{"compound": "silicon (Si)", "system": "Ga_{Si}-Ga_{Si} associate, charge -1, spin 1/2, about D3d symmetry, nucleus: Si with 4 Si at 2.35 to 2.36 Å, 3.75 Å from the atom with the most spin, mean of 6 alike", "method": "HSE06", "remark": "the isotropic part lacks core polarization", "²⁹Si A-tensor principal component of least magnitude [MHz]": -14.5, "middle principal silicon-29 HFC value by magnitude [MHz]": -15.1, "largest-magnitude principal component of A(²⁹Si) [MHz]": -26.4}
{"compound": "4H-silicon carbide", "system": "Ti_{i} defect, 4H polytype, charge 0, spin 1, about Cs symmetry, nucleus: Si with 4 C at 1.79 to 1.99 Å and 1 Ti at 2.22 Å, 2.22 Å from the atom with the most spin, mean of 2 alike", "method": "HSE06", "remark": "the ground state is unsure; the isotropic part lacks core polarization", "²⁹Si A-tensor principal component of least magnitude [MHz]": 0.82, "middle principal silicon-29 HFC value by magnitude [MHz]": -1.93, "largest-magnitude principal component of A(²⁹Si) [MHz]": -8.71}
{"compound": "β-silicon nitride", "system": "Ta_{Si} defect, charge 0, spin 1/2, about Cs symmetry, nucleus: Si with 4 N at 1.70 to 1.73 Å, 3.2 Å from the atom with the most spin", "method": "HSE06", "remark": "the isotropic part lacks core polarization", "²⁹Si A-tensor principal component of least magnitude [MHz]": -27.2, "middle principal silicon-29 HFC value by magnitude [MHz]": -27.4, "largest-magnitude principal component of A(²⁹Si) [MHz]": -33.3}